DFT results

- CaMgMo<sub>2</sub>O<sub>8</sub> (P422, no. 89): SCAN+rVV10 (remark: doubtful: the cell and its end members may not have kept one structure) CaMoO<sub>4</sub>–MgMoO<sub>4</sub> mixing energy (P4/nbm endmembers as reference) 21.88 meV per atom